the gas-phase dissociative ionization e⁻ + Zr(MeCp)2(OMe) → Zr(MeCp)2 + OCH3⁺ (rearranged) + 2 e⁻ was studied in PBE0-D3(BJ)//ωB97X-D3(BJ) (remark: not checked against measurements), where its reaction threshold energy from thermochemistry at 0 K equals 11.95 eV.